compound & case & theory & remark & result \\
\hline
gaseous Ru(allyl)(CO) & name: (allyl)(carbonyl)ruthenium & CCSD(T)//ωB97X-D3(BJ) & not checked against measurements; a ground state's spin is unsure & adiabatic electron affinity 1.27 eV; anion vertical detachment energy 1.41 eV \\
Ruddlesden–Popper (RP) compound Ca$_2$SnO$_4$ & stress-free, space group Pbca, the ideal Ruddlesden-Popper cell's axes a ≤ b & LDA & not checked against measurements & mean bond angle at the anions that join octahedra 145.5 degrees; largest deviation of a cell angle from 90° 2.0 degrees \\
Si dangling bond (backed by two Si and one O) near the interface of SiO2 on Si(001) (model 3) & 0.7 Å into the Si from interface 2, total charge 0, reaction: Si• + H2 → Si-H + H & HSE06 & one path at one site in one model; the released atom ends up bonded, not free; this method missed its lab check & energy of the initial state relative to the neutral dangling bond alone and H2 in the gas 0.59 eV; energy of the transition state relative to the neutral dangling bond alone and H2 in the gas 1.07 eV; energy of the final state relative to the neutral dangling bond alone and H2 in the gas 0.58 eV; reaction energy from separated reactants to separated products 1.20 eV \\
TaF3 adsorbed on Si-terminated TaSi2(10-12) & - & optB88-vdW//rev-vdW-DF2 & the same calculation in rev-vdW-DF2 missed its lab check; some starts fell apart, so it may be short-lived & adsorption energy (negative if bound) -3.03 eV; formation energy (against Ta(s), HF(g) and H2(g)) -3.99 eV \\
amorphous In-Ga-Zn-O (In:Ga:Zn = 2:2:1) & In atom (bonded to 5 O; 3.54 Å from the defect) at interstitial H (charge +1; as a hydroxyl; nearest metals Ga at 2.4 Å, Zn at 2.6 Å, In at 2.7 Å, Ga at 2.8 Å and In at 2.9 Å) & HSE06 on r2SCAN geometries & such values missed their lab check, which had only other elements; a learned potential made the glass & quadrupole coupling C_Q of ¹¹⁵In 342 MHz \\
gaseous Rh(Me-amd)(C2H4) & name: (N,N'-dimethylacetamidinato)(ethylene)rhodium & PBE0-D3(BJ)//ωB97X-D3(BJ) & not checked against measurements & vertical ionization energy 6.65 eV; adiabatic ionization energy 6.35 eV; adiabatic electron affinity 0.72 eV; anion vertical detachment energy 1.40 eV \\
amorphous In-Zn oxide (In:Zn = 1:1) & In atom (bonded to 5 O; 3.51 Å from the defect) at interstitial H (charge -1; as H on metal; nearest metals Zn at 1.7 Å, Zn at 1.8 Å, In at 2.2 Å, Zn at 3.3 Å and Zn at 3.3 Å) & HSE06 on r2SCAN geometries & such values missed their lab check, which had only other elements; a learned potential made the glass; usually not the lowest form at this charge; includes a lasting rearrangement of the glass & quadrupole coupling C_Q of ¹¹⁵In 145 MHz \\
GaN(0001) with 3/4 ML OH and 1/4 ML H$_2$O on the top-layer Ga atoms & reaction OH* + aniline → NHPh* + H2O, 1.05 nm² cell & r2SCAN+rVV10 & other bonds change too; the polar slab has an unscreened field; the slab has a lower form & length of the new Ga-N bond in the product 1.88 Å \\